Y2Ni4Ga3 (Cmce), (131) surface plane, no spin
functional: r2SCAN
specific surface energy: 1.52 J/m^2

PbCd2O4 (Pbam), (111) surface
functional: r2SCAN
specific surface energy: 0.91 J/m^2